DFT results

When Sr on Hf's site next to a vacancy of O in monoclinic HfO2 (P21/c) (charge +1, spin 1/2, on the O site with 3 Hf at a mean 2.08 Å, about C1 symmetry, nucleus: Hf with 7 O at 2.05 to 2.19 Å, 2.06 Å from the atom with the most spin) is calculated with hybrid DFT (HSE06) (remark: this charge is never the stable one; the isotropic part lacks core polarization), the isotropic hyperfine coupling constant of ¹⁷⁷Hf is -25.4 MHz and the ¹⁷⁷Hf anisotropic hyperfine parameter b (A∥ = a + 2b) is 0.73 MHz.
We ran PBEsol on HSE06 geometries on Sc at the Al position next to Ti at the Al position in AlN (charge -1, spin 1, about Cs symmetry, nucleus: Ti with 4 N at 2.03 to 2.22 Å, part of the defect and with the most spin) and found that its atomic spin population (Voronoi partitioning) is 1.244 electrons.
We ran ωB97M-V/SMD//B3LYP-D4 with no outer waters on [PdBr(H2O)3]+ in water (square-planar coordination, spin singlet) and found that its IAO charge on Pd is 0.92 e, its net charge on the Br ligand from IAO population analysis is -0.51 e, its mean q_IAO per H₂O ligand is 0.20 e and its net atomic charge of the most positive H from IAO population analysis is 0.454 e.
When Se at the O position in beta-Ga2O3 (at the O site with 3 Ga neighbors (average distance 1.91 Å), spin moment 1 μB in the +1 charge state and 0 μB in the 0 charge state) is calculated with HISS (remark: one charge is never the lowest (negative U); such values missed their lab check), the relaxation energy in charge state +1, from the equilibrium geometry of charge state 0 is 1.05 eV, the dimensionless Huang–Rhys coupling constant S for the defect relaxing in charge state +1 from its charge 0 geometry is 34, the effective phonon energy at charge +1, +1/0 configuration coordinate is 25 meV, the relaxation energy in charge state 0, from the equilibrium geometry of charge state +1 is 1.14 eV, the dimensionless Huang–Rhys coupling constant S for the defect relaxing in charge state 0 from its charge +1 geometry is 36 and the effective phonon energy at charge 0, +1/0 configuration coordinate is 26 meV.